LDA gives 1T-TiTe₂ ([11̄00]–[0001] shear strain: +1.5%) an electronic density of states near the Fermi level (within about 0.2 eV) of 0.512 states/eV per atom and a mean Fermi velocity ⟨vF⟩ of 3.943 10⁵ m/s.
HISS+SOC predicts that Ag₃LaSi₂ (space group Cmmm) has an electronic density of states near the Fermi level (within about 0.2 eV) of 0.281 states/eV per atom.
MS0 predicts that Ti2RhAl3 (space group P3m1) has an electronic density of states near the Fermi level (within about 0.2 eV) of 0.516 states/eV per atom.
PBEsol predicts that Al₄CuTa (space group P4/mmm) has an electronic density of states near the Fermi level (within about 0.2 eV) of 0.513 states/eV per atom, an intraband plasma frequency ωp (isotropic average) of 4.896 eV, an in-plane Drude plasma frequency of 4.792 eV, an intraband plasma frequency ωp (E ∥ c) of 5.099 eV, a product of resistivity and electron mean free path, averaged over directions of 12.10 10⁻¹⁶ Ω m² and a resistivity–mean free path product in the basal plane of 12.43 10⁻¹⁶ Ω m².
LDA predicts that AlZnCuNi (space group F4̄3m) has an electronic density of states near the Fermi level (within about 0.2 eV) of 0.316 states/eV per atom and a mean Fermi velocity ⟨vF⟩ of 9.541 10⁵ m/s.
HISS gives MoPd6Al (space group P4/mmm) an electronic density of states near the Fermi level (within about 0.2 eV) of 0.196 states/eV per atom, a DOS spin polarization near EF of 35.50 % and a highest spin magnetic moment among all atomic sites of 1.893 Bohr magnetons.
r²SCAN predicts that ZrS (space group P4/nmm) (+1% biaxial strain in the (001) plane) has an electronic density of states near the Fermi level (within about 0.2 eV) of 0.661 states/eV per atom, an elastic strain energy of 3.502 meV atom⁻¹ and an average in-plane stress (σxx + σyy)/2 (tensile > 0) of 2.982 GPa.
r²SCAN gives Sc₂Te (space group P6₃/mmc) an electronic density of states near the Fermi level (within about 0.2 eV) of 1.845 states/eV per atom, an intraband plasma frequency ωp (isotropic average) of 2.646 eV, an in-plane Drude plasma frequency of 2.502 eV, an intraband plasma frequency ωp (E ∥ c) of 2.912 eV, a product of resistivity and electron mean free path, averaged over directions of 12.64 10⁻¹⁶ Ω m² and a resistivity–mean free path product in the basal plane of 12.95 10⁻¹⁶ Ω m².